Calculated properties

compound  theory  remark  intramolecular Al–F bond length of the adsorbed species [Å]
Al(CH3)2ClF on the Al/Ir-terminated (110) surface of IrAl  rev-vdW-DF2  some starts fell apart, so it may be short-lived  1.68